Calculations on the neutral Sc vacancy (V(Sc)) (next to 1 As, 2 Bi and 3 Se) in Sc4BiAsSe2 in P2/m, monoclinic (32-atom cell, from the pure elements) with DFT-r2SCAN yield a defect formation energy of 1.38 eV.

Calculations on a neutral N vacancy (site 2 of 5) in Ga5AlN5As in Cm (36-atom cell, from the pure elements) with SevenNet-l3i5 (machine-learned potential) yield a defect formation energy of 3.45 eV.